TaN (tantalum mononitride) (#189), ε phase, (01-10)[2-1-10] shear, other stress components relaxed
functional: PBEsol
remark: not checked against measurements
engineering shear strain γm corresponding to the stress maximum: 24.5 %